KBaF3 [Pm-3m] by r²SCAN => E_f -3.43 eV/atom
CsSnAsSe3 [R3m] by HSE06 => calculated smallest direct band-gap energy E_g,dir 1.59 eV
GaAsO3 [Pnma] by r²SCAN+rVV10 => crystal density 6.09 g/cm^3, energy relative to the most stable decomposition products 157 meV/atom, cohesive energy per atom 4.49 eV/atom
Li5Ni2F12 [C2] by r²SCAN+U => crystal density 3.55 g/cm^3, energy relative to the most stable decomposition products 41 meV/atom
Ca2MgFeSn2 [P4/nmm] by r²SCAN => E_f -0.46 eV/atom
Ca2Ni3Ru3B4 [P6/mmm] by r²SCAN => total magnetic moment per atom 0.00 μB per atom
Cd3ZnTe2Se2 [Pc] by HSE06 => calculated VBM–CBM gap 1.65 eV
Ba9Sr40Zn26 [P2/m] by r²SCAN => crystal density 3.41 g/cm^3, energy relative to the most stable decomposition products 13 meV/atom, cohesive energy per atom 1.84 eV/atom, DOS at E_F 0.84 per eV per atom